crystal  space group  theory  result
Y₂CuGa  Fm3̄m  DFT-PBEsol  elastic tensor component C44 43.52 GPa; ν_VRH 0.290; longitudinal wave velocity of the polycrystalline aggregate 4.514 km s⁻¹; polycrystalline transverse sound velocity 2.454 km s⁻¹; θ_D from elastic constants 294.2 K
TaNbW₂Mo₈  P1̄  PET-OMAD-S (machine-learned potential)  bulk modulus B_0 251 GPa
PtNi  R3̄m  DFT (r2SCAN)  density ρ 15.74 g cm⁻³; avg. NN distance r_NN 2.631 Å; a 2.700 Å; cell parameter along the c axis 12.71 Å; mean distance d_avg of the 12 nearest atoms from the Pt site 2.666 Å
InGa₅N₅Sb  P3m1  hybrid DFT (HSE06)  mean atomic volume 14.7 Å³ per atom